Calculated properties

The Si knock-on in silicon in Fd-3m (PKA coordinated by 4 Si, 144-atom supercell, 0 K, recoil direction [-0.46 -1 -0.53], 60° from the direction to a bonded neighbor, impact parameter 0.8 Å with the Si atom 4.4 Å ahead, single trajectory, PKA energy 13.1 eV) was studied in r²SCAN molecular dynamics, where its t(E_pot,max) equals 80.9 fs, its PKA displacement at the potential energy maximum equals 3.83 angstrom and its d_min(Si–Si) reached in the cell equals 2.07 angstrom.
A recoiling O atom in Al2O3 (corundum structure, bonded to 4 Al, 190-atom cell at 0 K, kicked about 3° off the line of one of its bonds, towards that neighbour, 3° from pointing at a bonded neighbour, 120° from the c axis, on a line that passes 0.1 Å from the Al atom 1.9 Å ahead, one trajectory after a recoil of 42.8 eV) was studied in r²SCAN molecular dynamics, where its t(E_pot,max) equals 50.7 fs, its PKA displacement at the potential energy maximum equals 0.88 angstrom, its d_min(Al–Al) reached in the cell equals 2.00 angstrom, its minimum Al–O distance reached in the cell equals 1.03 angstrom and its d_min(O–O) reached in the cell equals 1.53 angstrom.
Within r²SCAN molecular dynamics, a recoiling N atom in AlN in P63mc (wurtzite structure, bonded to 4 Al, 192-atom cell at 0 K, kicked about 3° off [0001], 69° from pointing at a bonded neighbour, on a line that passes 0.2 Å from the Al atom 3.1 Å ahead, one trajectory after a recoil of 74 eV) is found to have a t(E_pot,max) of 55.0 fs, a PKA displacement at the potential energy maximum of 3.22 angstrom, a d_min(Al–Al) reached in the cell of 1.86 angstrom, a minimum Al–N distance reached in the cell of 0.97 angstrom and a d_min(N–N) reached in the cell of 1.27 angstrom.
Within r²SCAN molecular dynamics, the Si knock-on in silicon nitride (β-Si3N4 structure, PKA coordinated by 4 N, 182-atom supercell, 0 K, recoil direction [-0.11 -0.13 0.24 1], 23° from the direction to a bonded neighbor, impact parameter 0.7 Å with the N atom 1.6 Å ahead, single trajectory at a PKA energy of 56.3 eV) is found to have a t(E_pot,max) of 47.6 fs, a PKA displacement at the potential energy maximum of 2.27 angstrom, a d_min(N–N) reached in the cell of 1.35 angstrom, a minimum N–Si distance reached in the cell of 1.15 angstrom and a d_min(Si–Si) reached in the cell of 1.71 angstrom.